HSE06 on r²SCAN+rVV10 geometries predicts that calcium- and titanium-codoped wurtzite GaN, with 16.7% and 16.7% of cation sites occupied, respectively ((0001)-oriented film at +2% biaxial strain, single Ga<sub>32</sub>Ca<sub>8</sub>Ti<sub>8</sub>N<sub>48</sub> special quasirandom structure) (remark: this method missed its lab check) has a theoretical bandgap (counting any defect levels) of 2.64 eV. LDA predicts that lithium- and vanadium-codoped wurtzite AlN, with 4.17% and 4.17% of cation sites occupied, respectively (relaxed lattice parameters and positions (zero stress), one Al<sub>44</sub>Li<sub>2</sub>V<sub>2</sub>N<sub>48</sub> SQS, no configurational averaging) (remark: the same calculation in HSE06 missed its lab check) has a theoretical bandgap (counting any defect levels) of 1.05 eV.